formula, space group, case, functional, remark, result
KV2Br5Cl, Cm, -, DFT-LDA, -, DOS near E_F (about ±0.4 eV) 0.707 states/eV per atom; near-E_F spin polarization 100 %; maximum local spin moment 2.364 μB
PtPd14Bi, Amm2, "neutral Pd monovacancy (V_{Pd}) (site 2 of 7), 32-atom supercell, elemental reference states", r²SCAN, -, defect formation energy 1.1 eV
(100)-oriented BaIrRhB2 surface, I-4m2, slab thickness = 7.8 Å, DFT-LDA, -, calculated band-gap energy 0.0 eV
(100)-oriented CaMgGe surface, Pnma, slab thickness = 14.8 Å, HSE, -, EA 1.8 eV
Sr2MnTe2F2, P-4m2, "neutral Sr on the Mn site (Sr_{Mn}), 28-atom supercell, elemental reference states", r2SCAN+rVV10, -, defect formation energy -1.0 eV
ZnHg3S2Se2, C2, -, Stillinger-Weber (force field), -, Voigt–Reuss–Hill shear modulus 23.82 GPa; polycrystalline Young's modulus (Hill) 63.62 GPa; highest phonon frequency at q = 0 for the cell used in the calculation 409.2 cm-1; mixing enthalpy with respect to I-42d Hg2SSe and I-42d Zn2SSe 7.179 meV per atom; Poisson's ratio ν_H in the Hill approximation 0.335; longitudinal wave velocity of the polycrystalline aggregate 3.623 km/s
Zn2GeSiAs4, I-42m, "Al-for-Si substitution (Al_{Si}), sublattice concentration 1/4", r²SCAN, -, calculated E_LUMO − E_HOMO 0.000 eV
(010)-oriented Cd2ZnS2Te surface, Cm, slab thickness = 6.2 Å, GGA-PBEsol, -, calculated band-gap energy 1.8 eV
Cu4SiGe, Imma, -, HSE, doubtful: it includes the strain energy of another functional's geometry, ΔE_f 0.1 eV per atom
Rb2PdSe2, Immm, "neutral native Pd interstitial (Pd_{i}), 35-atom supercell, elemental reference states", r2SCAN+D3(BJ)-ATM, -, defect formation energy 1.5 eV
Sr3MgP, Pm-3m, "Se substituting for P, 1 in 8", HSE, -, DOS near E_F (about ±0.4 eV) 0.691 states/eV per atom
Al4Zr2C5, R-3m, "Au substituting for Al (site 1 of 2), 1 in 12", r²SCAN, -, DOS near E_F (about ±0.4 eV) 0.187 states/eV per atom
Ca2MgNi4Sb3, P-4m2, "neutral Ni on the Sb site (Ni_{Sb}) (4-fold site), 30-atom supercell, elemental reference states", r2SCAN+rVV10, doubtful: it includes the strain energy of another functional's geometry, defect formation energy 2.8 eV
Ta2WMo8, C2/m, -, PET-OMat-S (machine-learned potential), -, V/N 16 Å^3/atom
LaZnAl, C2/m, "(110) surface, 11.8 Å film", BLYP, doubtful: it includes the strain energy of another functional's geometry, specific surface energy 1.1 J/m²
Sc3RuCoGa4, P-6, -, r²SCAN, -, ΔE_f -0.6 eV per atom
MgScCu2, Fm-3m, -, PET-OMat-S (machine-learned potential), -, V/N 16 Å^3/atom
MgVO3, Cmcm, -, AM05, -, maximum local spin moment 0.978 μB
Hf2GaN, R3m, "neutral Ga monovacancy (V_{Ga}), simulation box of 28 atoms", vdW-DF3-opt2, -, DOS near E_F (about ±0.4 eV) 0.448 states/eV per atom
Cu3Sn, P63/mmc, "Pt-for-Cu substitution (Pt_{Cu}), 16.7% Pt doping", GGA-PBEsol, -, DOS near E_F (about ±0.4 eV) 0.347 states/eV per atom
(10-10)-oriented Rb2LiRhBr6 surface, P-3m1, slab thickness = 6.3 Å, GGA-PBEsol, -, ionization energy 5.1 eV
ScHfBi, P4/nmm, -, HSE, -, calculated band-gap energy 0.0 eV
Ca2AlF8, -, "(100) film, about 13 Å thick (on the ordered crystal's own axes), with Sr for the outermost Ca", r²SCAN, -, vacuum work function 7.0 eV
(110)-oriented TiPdZn2 surface, F-43m, slab thickness = 8.6 Å, GGA-PBEsol, -, DOS near E_F (about ±0.2 eV) 0.652 states/eV per atom